Calculated properties

We ran DFT-PBEsol on HgCd5S5Se in Pm and found that its volume is 25.5 Å³ per atom.